According to DD-PBE0, the N_O defect in melt-quenched amorphous InGaZnO4 (quench rate: 3 K/ps) (first shell of the O site before the defect is introduced: Zn at 1.97 Å, In at 2.10, 2.27 and 2.45 Å) (remark: a learned potential made the glass; not checked against measurements, and a related check on crystals missed; one site in one model) has a transition level (+1/-1) below Ec of 1.23 eV and a transition level (+1/-1) above Ev of 2.27 eV.